With PBEsol, we obtain for delta-TiH2 (Fm-3m) a mean Fermi velocity ⟨vF⟩ of 1.948 10⁵ m/s.
With optB86b-vdW, we obtain for Ba2PtSi (Amm2) (remark: doubtful) a mean Fermi velocity ⟨vF⟩ of 3.133 10⁵ m/s.
With r2SCAN+SOC, we obtain for Ba2Ag (P-3m1) (remark: doubtful) a mean Fermi velocity ⟨vF⟩ of 3.323 10⁵ m/s.
With PBEsol, we obtain for Ni3In (I4/mmm) a mean Fermi velocity ⟨vF⟩ of 1.878 10⁵ m/s, a Hill-averaged shear modulus GH of 58.81 GPa, an E_VRH of 159.0 GPa, an elastic stiffness c11 of 232.4 GPa, an elastic stiffness c12 of 137.7 GPa and an elastic stiffness c13 of 164.6 GPa.
Calculations on Fe2GeSi (P4/mmm) with mTASK (remark: doubtful) yield a mean Fermi velocity ⟨vF⟩ of 3.760 10⁵ m/s.
With r²SCAN, we obtain for Sn3Te (P4/mmm) (remark: doubtful) a mean Fermi velocity ⟨vF⟩ of 8.549 10⁵ m/s.
Calculations on TaNb2Al (P4/mmm) with optPBE-vdW (remark: doubtful) yield a mean Fermi velocity ⟨vF⟩ of 3.375 10⁵ m/s.
With r²SCAN, we obtain for Zr2PdAl (P4/mmm) (remark: doubtful) a mean Fermi velocity ⟨vF⟩ of 3.352 10⁵ m/s.
Calculations on Np (P4/nmm) with r²SCAN (remark: doubtful) yield a mean Fermi velocity ⟨vF⟩ of 2.333 10⁵ m/s.
With HSE06, we obtain for Mg3Ga (P-6m2) (remark: doubtful) a mean Fermi velocity ⟨vF⟩ of 9.913 10⁵ m/s.
With PBEsol, we obtain for BaSrRhGe (R3m) (remark: doubtful) a mean Fermi velocity ⟨vF⟩ of 2.038 10⁵ m/s.
Calculations on LaYPdCu (F-43m) with HSEsol+SOC (remark: doubtful) yield a mean Fermi velocity ⟨vF⟩ of 5.043 10⁵ m/s.
Calculations on Sc2HfGa (P4/mmm) with HSE12s (remark: doubtful) yield a mean Fermi velocity ⟨vF⟩ of 3.472 10⁵ m/s.
With optB86b-vdW, we obtain for Pd2AsTe (P-6m2) (remark: doubtful) a mean Fermi velocity ⟨vF⟩ of 5.832 10⁵ m/s.
With r²SCAN, we obtain for HgBi2 (P-3m1) (remark: doubtful) a mean Fermi velocity ⟨vF⟩ of 6.762 10⁵ m/s.
Calculations on Sc2ZrZn (P4/mmm) with r²SCAN (remark: doubtful) yield a mean Fermi velocity ⟨vF⟩ of 2.422 10⁵ m/s.